WMoO6 in P4/mmm, at 7.5 GPa
functional: DFT-r2SCAN
average volume per atom: 13.3 Å³/atom

W3Ag in P2/m, #10, under an applied pressure of 2.5 GPa
functional: MACE-MPA-0 (machine-learned potential)
average volume per atom: 15.9 Å³/atom